First-principles data

* hydroxyl-terminated α-Al2O3(0001) (15.3 μ-OH/nm²), band of the Al-O stretch of OH bonded to two Al and Hf (mixed with the C-C stretch of CH3 bonded to C; one mode per cell) at the reacting site after the step O-H* + Hf(MeCp)2Me(OMe) → O-Hf(MeCp)2(OMe)* + CH4, A_cell = 1.4 nm²: rev-vdW-DF2 (remark: not checked against measurements; the product may have lower forms) IR intensity per cell with the field normal to the surface 2.6 km/mol